Simulation summary

Crystal	Space group	Theory	Absorption cross section per unit volume of a small sphere in water from 400 to 700 nm [μm²/μm³]	Absorption cross section per unit volume of a small sphere in water from 700 to 1350 nm [μm²/μm³]
TiRh4Zn3	I4/mmm	DFT (r2SCAN)	11	4.8